Calculated properties

| Formula | System | Functional | Remark | Activation energy from the adsorbed state [eV] | Transition-state energy relative to the separated reactants [eV] | Eb,rev referenced to the adsorbed products [eV] | ΔE‡_overall, largest rise from any state to a subsequent one, desorption step included [eV] |
|---|---|---|---|---|---|---|---|
| amorphous SiO2 with 4.1 OH/nm² | reaction O-H* + Si2Cl6 → O-Si(SiCl3)Cl2* + HCl (first ligand exchange; SiCl3 = trichlorosilyl), 1.45 nm² cell | r2SCAN+rVV10 | this method missed its lab check on barriers; one patch of a glass that a learned potential made | 0.86 | 0.08 | 1.02 | 0.86 |